Simulation summary

Within r2SCAN+U, KNaMnO₂ (space group Cccm, orthorhombic) is found to have a bulk elastic modulus of 57 GPa.
Within r2SCAN, Hg₃BeSe₄ (space group P4̄3m, cubic) is found to have a bulk elastic modulus of 56 GPa.
Within r2SCAN, Mo₃Se₄ (space group R3̄, rhombohedral) is found to have a bulk elastic modulus of 32 GPa.
Within r2SCAN, vacancy-ordered double perovskite Cs₂TeCl₆ (space group Fm3̄m, cubic) is found to have a bulk elastic modulus of 12 GPa.
MgMn₆Sn₆ (space group P6/mmm, hexagonal) was studied in r2SCAN, where its bulk elastic modulus equals 63 GPa.
Sb₄Te₃Se₃ (space group R3m, rhombohedral) was studied in r2SCAN+D4, where its bulk elastic modulus equals 30 GPa.
RbAuPb₂ (space group Cmcm, orthorhombic) was studied in r2SCAN, where its bulk elastic modulus equals 24 GPa.
Within PBEsol, Ti₄ZnIn₃ (space group P4/mmm, tetragonal) is found to have a bulk elastic modulus of 112 GPa.
Within r2SCAN+rVV10, SrGa₂As₂ (space group P2₁/c, monoclinic) is found to have a bulk elastic modulus of 47 GPa.
HgZn₂Se₃ (space group Imm2, orthorhombic) was studied in r2SCAN+rVV10, where its bulk elastic modulus equals 63 GPa.
Within r2SCAN, Fe₆CoGe (space group R3̄m, rhombohedral) is found to have a bulk elastic modulus of 178 GPa.
Al₂Se₂S (space group Imm2, orthorhombic) was studied in r2SCAN, where its bulk elastic modulus equals 32 GPa.
Within r2SCAN, YNi2Ge3 (space group I4/mmm) is found to have a bulk elastic modulus of 122 GPa.
Within r2SCAN, MgSn₂O₃ (space group Pnma, orthorhombic) is found to have a bulk elastic modulus of 53 GPa.
HfZn (space group Pm3̄m, cubic) was studied in r2SCAN+rVV10, where its bulk elastic modulus equals 130 GPa.
SmFeAl₄ (space group P2₁/m, monoclinic) was studied in r2SCAN, where its bulk elastic modulus equals 87 GPa.